Calculated properties

When TiFeCo2Ir2Al2 (space group P-4m2, tetragonal) is calculated with r²SCAN, the Ir 5d electron count per atom (filled states) is 8.1, the EF-referenced center of mass of the occupied Ir 5d partial DOS is -3.78 eV, the Al 3p electron count per atom (filled states) is 2.6 and the EF-referenced center of mass of the occupied Al 3p partial DOS is -4.23 eV.
We ran r²SCAN on Gd2Co3Ga9 (space group Cmcm, orthorhombic) and found that its computed energy gap is 0.00 eV.
When CsCrP2Se5S2 (space group C2) is calculated with r2SCAN+rVV10, the shortest P–S bond length is 2.02 angstrom, the shortest P–Se bond length is 2.19 angstrom, the shortest Cr–S bond length is 2.44 angstrom and the shortest Cs–Se bond length is 3.59 angstrom.
When CuP3O9 (space group P2_12_12_1, orthorhombic) is calculated with r²SCAN, the energy above hull (E_hull) is 27 meV atom⁻¹, the cohesive energy is 4.96 eV/atom and the density is 3.43 g/cm³.
When Ca2AlGe (space group Amm2) is calculated with r²SCAN, the real part of the dielectric function at 633 nm is 2.7 and the imaginary part of the dielectric constant at a wavelength of 633 nm is 18.
We ran r2SCAN+rVV10 on C7H16N2O (space group P21212) and found that its hole eff. mass (a direction) is 12 m₀ and its hole effective mass along b is 14 m₀.
We ran r²SCAN on LaMg2In2 (space group P4/nmm, tetragonal) and found that its DOS at the Fermi level is 0.36 per eV per atom.
We ran r²SCAN on NiSnGe (space group F-43m, cubic) and found that its Ni 3d electron count per atom (filled states) is 8.9, its EF-referenced center of mass of the occupied Ni 3d partial DOS is -2.41 eV, its Sn 5s electron count per atom (filled states) is 1.4, its EF-referenced center of mass of the occupied Sn 5s partial DOS is -7.87 eV, its Sn 5p electron count per atom (filled states) is 2.5 and its EF-referenced center of mass of the occupied Sn 5p partial DOS is -4.30 eV.
When Na3Mg2F7 (space group I4/mmm) is calculated with r²SCAN, the volume is 12.1 A^3/atom.
When CHAgO2 (space group Pccn) is calculated with r2SCAN+rVV10, the average Ag Bader charge is 0.69 e, the average H Bader charge is 0.09 e, the average C Bader charge is 1.69 e and the average O Bader charge is -1.23 e.
We ran r²SCAN on AgGa3Al12 (space group P4/mmm, tetragonal) and found that its volume is 16.7 A^3/atom.
When Y5ScSe6 (space group C2/m, monoclinic) is calculated with r²SCAN, the single-crystal elastic constant C44 is 67.0 GPa, the single-crystal elastic constant C55 is 65.7 GPa, the single-crystal elastic constant C66 is 42.0 GPa, the single-crystal elastic constant C15 is -33.8 GPa, the single-crystal elastic constant C25 is 34.0 GPa and the single-crystal elastic constant C35 is 0.3 GPa.
We ran r²SCAN on WCoP (space group P-62m, hexagonal) and found that its average W Bader charge is 0.89 e, its average Co Bader charge is -0.03 e and its average P Bader charge is -0.86 e.
We ran r²SCAN on TaNbRh2 (space group P4/mmm, tetragonal) and found that its average imaginary part of the interband relative permittivity (800–2500 nm) is 22.
We ran r²SCAN on BaZn2Ga6 (space group P4/mmm, tetragonal) and found that its real part of the dielectric function at 633 nm is -9.4 and its imaginary part of the dielectric constant at a wavelength of 633 nm is 29.
When C16H12BF4FeNO2 (space group P-1, triclinic) is calculated with r2SCAN+rVV10, the volume is 9.9 A^3/atom.
When MnFeAl (space group P4/nmm, tetragonal) is calculated with r²SCAN, the volume is 13.4 A^3/atom.
We ran r²SCAN on Y2Pt3P (space group Fmmm, orthorhombic) and found that its average atomic basin volume of yttrium from Bader analysis is 14.5 Å3, its average atomic basin volume of platinum from Bader analysis is 23.9 Å3 and its average atomic basin volume of phosphorus from Bader analysis is 18.3 Å3.
When InGaTe (space group P3m1) is calculated with r2SCAN+rVV10, the shortest Ga–Te bond length is 2.90 angstrom and the shortest In–Ga bond length is 2.96 angstrom.
When LiAgBi2S4 (space group P2/m, monoclinic) is calculated with r²SCAN, the energy spacing of the two uppermost valence bands is 0.64 eV.
When SrPd2Ag10 (space group Fmmm) is calculated with r²SCAN, the average Sr Bader charge is 1.45 e, the average Pd Bader charge is -0.34 e and the average Ag Bader charge is -0.08 e.
When Ca2Au7Zn (space group P-4m2, tetragonal) is calculated with r²SCAN, the main component Vzz of the EFG tensor at Ca is 2.71 ×10²¹ V/m², the EFG asymmetry parameter η at the Ca site is 0.13, the modulus of the calcium nuclear quadrupole coupling e²Qq/h is 2.68 MHz, the highest NQR transition frequency for Ca is 0.572 MHz, the main component Vzz of the EFG tensor at Zn is 1.46 ×10²¹ V/m² and the EFG asymmetry parameter η at the Zn site is 0.00.
When Y2Co2B2C (space group C2/m, monoclinic) is calculated with r²SCAN, the average Y Bader charge is 1.72 e, the average Co Bader charge is -0.15 e, the average B Bader charge is -0.85 e and the average C Bader charge is -1.42 e.
We ran r²SCAN on Ca5GaAl4Si5 (space group P-6m2, hexagonal) and found that its main component Vzz of the EFG tensor at Ga is 2.71 ×10²¹ V/m², its EFG asymmetry parameter η at the Ga site is 0.00, its modulus of the gallium nuclear quadrupole coupling e²Qq/h is 11.2 MHz and its highest NQR transition frequency for Ga is 5.61 MHz.